hcp Ag (space group P63/mmc), (0001) surface, 14.4 Å film
functional: DFT-PBEsol
calculated band gap: 0.00 eV
measured: bulk Ag (Fm-3m): band gap 0 eV (a metal, no gap)

Ga$_3$AlAs$_4$ (space group No. 156), neutral V$_\text{Ga}$ (site 1 of 3), 32-atom cell
functional: optB88-vdW
remark: doubtful
net spin moment of the cell: 0.026 μB
largest spin moment on one atom: 0.010 μB

ScInO3 (space group R-3), neutral In vacancy, 40-atom cell
functional: DFT (LDA)
net spin moment of the cell: 3 μB
largest spin moment on one atom: 0.550 μB

zincblende gallium(III) arsenide(110), 10.0 Å film
functional: MS2
electron affinity: 4.26 eV
measured: electron affinity 4 eV (zinc blende, single crystal, (110) face, cleaved in UHV)

GeSi$_2$ (space group No. 164), P$_\text{Ge}$, under +1% of biaxial strain in the (0001) plane ({111} on the underlying cubic axes), 1 in 8
functional: SevenNet-0 (machine-learned potential)
substitution energy: -0.08 eV

tetratantalum hafnium pentacarbide (space group No. 166)
functional: DFT-PBEsol
energy of formation: -0.77 eV/atom

YInO3 (space group Pm)
functional: DFT-r2SCAN
remark: doubtful: the cell and its end members may not have kept one structure
energy of mixing from Y2O3 and In2O3 in the P21/m structure: 19.09 meV/atom

InGa$_3$Al$_2$N$_6$ (space group No. 156), neutral H$_\text{i}$, 36-atom cell
functional: DFT-PBE
largest shift of a host atom: 0.296 Å

Bi$_2$Sb$_2$Se$_3$TeS$_2$ (space group No. 8)
functional: PBE+D3(BJ)
volume: 27.4 Å³/atom

antimony triiodide, sheet
functional: SCAN
ionization energy: 6.30 eV

Cu2O (space group Pn-3m), Mn substituting for Cu, 1 in 32
functional: DFT-r2SCAN
lattice constant a: 4.258 Å
mean distance from the doped site to its 2 nearest neighbours: 1.899 Å
change in volume per atom: 0.740 %

SrZn$_2$PSb (space group No. 156)
functional: DFT-PBEsol
volume: 23.1 Å³/atom

SnSi2Ge (space group P3m1)
functional: PET-OMat-S (machine-learned potential)
energy of mixing from SnGe3 and SnSi3 in the P3m1 structure: 16.66 meV/atom

rutile vanadium dioxide (space group No. 136), W$_\text{V}$, 1 in 8
functional: LAK
remark: doubtful: it includes the strain energy of another functional's geometry
substitution energy: 0.41 eV

Ru2CoAl3 (space group Cmmm), neutral Ru vacancy, 24-atom cell
functional: DFT-PBEsol
mean outward shift of the defect site's first shell of neighbours: -0.012 Å
largest shift of a host atom: 0.040 Å

Y$_2$CuGa$_8$ (space group No. 65), Ge$_\text{Ga}$ (site 2 of 3), 1 in 24
functional: DFT-r2SCAN
substitution energy: 0.22 eV

sodium telluride(110) (space group No. 225), 7.8 Å film
functional: HSE06@PBE
ionization energy: 5.09 eV

hexagonal CdH$_2$O$_2$, neutral V$_\text{H}$, 30-atom cell
functional: DFT (LDA)
net spin moment of the cell: 0.962 μB
largest spin moment on one atom: 0.231 μB

Bi$_2$Se (space group No. 141), Te$_\text{Se}$, 1 in 8
functional: DFT-PBEsol
density of states within about 0.4 eV of the Fermi level: 0.340 states/eV per atom

Hf2V2CN3 (space group C2/m), (010) surface, 7.7 Å film
functional: DFT-PBEsol
mean distance to the nearest neighbour: 2.005 Å
distance between the film's outermost nuclei: 6.209 Å
shortest distance between two atoms: 1.877 Å

halite (table salt), (110) face, 4.0 Å film
functional: MACE-MPA-0 (machine-learned potential)
surface energy: 0.31 J/m2
measured: NaCl (Fm-3m): surface energy 0.3 J/m² (single crystal)

TaNbN$_2$(11$\bar{2}$0) (space group No. 187), 7.4 Å film
functional: DFT (LDA)
remark: doubtful: it includes the strain energy of another functional's geometry
surface energy: 3.61 J/m2

NiSi (space group Pmmn), (001) surface, 4.7 Å film
functional: DFT-PBEsol
mean distance to the nearest neighbour: 2.310 Å
distance between the film's outermost nuclei: 3.104 Å
shortest distance between two atoms: 2.310 Å

V2AlC MAX phase (space group P63/mmc), neutral C vacancy, 32-atom cell, from the pure elements
functional: vdW-DF-cx
remark: doubtful: it includes the strain energy of another functional's geometry
defect formation energy: 2.67 eV